Computed values

We ran hybrid DFT (HSE06) on melt-quenched amorphous Si0.59Al0.29Y0.07Ti0.05O1.15N0.45 (remark: a learned potential made the glass) and found that its theoretical band gap including tail states is 3.777 eV.